Within DFT (r2SCAN), Al9Ge7Mn8 [P4mm] is found to have a formation energy per atom of -0.2 eV/atom. Within r2SCAN+rVV10, P4S14Sn2 [I4/mmm] is found to have a formation energy per atom of -0.1 eV/atom. Within r2SCAN+D4, Bi2O6TiZn [Cm] is found to have a formation energy per atom of -1.9 eV/atom. BaZrSnO5 [P4/nmm] was studied in DFT (r2SCAN), where its formation energy per atom equals -2.6 eV/atom.